First-principles data

| formula | symmetry | case | theory | result | measured |
|---|---|---|---|---|---|
| TeS2 | P212121 | (101) surface | r2SCAN+D4 | surface formation energy 0.2 J/m2 | - |
| O'3-sodium nickelate | #12 | - | r2SCAN+U | calculated density 4.80 g cm⁻³ | density 4.72 g/cm³ (monoclinic low-temperature form) |
| monoclinic bismuth indate | #15 | - | DFT-r2SCAN | formation enthalpy -1.5 eV/atom | - |
| RbLiFe2O4 | P6322 | - | r2SCAN+U | largest atomic magnetic moment 3.67 μ_B; saturation magnetization 0.00 T; ferromagnetic stabilization energy relative to the lowest competing magnetic order -315 meV per magnetic atom | - |
| NiAl2GeO6 | R3 | - | DFT-r2SCAN | formation enthalpy -2.4 eV/atom | - |
| tetragonal IrCo | #123 | - | DFT-r2SCAN | formation enthalpy 0.1 eV/atom | - |
| orthorhombic BiAsS3 | #62 | - | r2SCAN+rVV10 | average volume per atom 25 Å^3/atom | - |
| orthorhombic Mo2YLaN6 | #61 | - | DFT-r2SCAN | formation enthalpy -1.1 eV/atom | - |
| cubic Mn3Ac2O9 | #197 | - | DFT-r2SCAN | largest atomic magnetic moment 2.47 μ_B; saturation magnetization 0.00 T; ferromagnetic stabilization energy relative to the lowest competing magnetic order -10 meV per magnetic atom | - |
| orthorhombic Bi2SiSe5 | #36 | - | r2SCAN+rVV10 | calculated density 5.82 g cm⁻³; decomposition energy ΔEd (compound minus competing phases) 168 meV per atom; cohesive energy 3.22 eV/atom | - |
| tetragonal WSi2O7 | #100 | - | r2SCAN+rVV10 | calculated smallest valence-to-conduction band separation at the same k-point 3.75 eV | - |
| tetragonal Be32V2Ta7Mg2C26 | #123 | - | DFT-PBEsol | calculated energy gap 0.0 eV | - |
| monoclinic Ru3O8 | #14 | double counting: following, bands: pbesol, kelvin: 600 | PBEsol+DMFT at 600 K | percentage of magnetic-ion-derived states at the poorer edge of the DMFT gap Eg, reported as 0 if Eg is zero or set by a wide band 0.00 % | - |
| cubic HfOs2Si | #225 | - | r2SCAN+rVV10 | formation enthalpy -0.5 eV/atom | - |
| Nb2O3 | C2/c | - | r2SCAN+DMFT at 600 K | percentage of magnetic-ion-derived states at the poorer edge of the DMFT gap Eg, reported as 0 if Eg is zero or set by a wide band 0.00 % | - |
| tetragonal AlIn5Nb | #127 | - | DFT-r2SCAN | magnetic moment 0.0 Bohr magnetons per atom | - |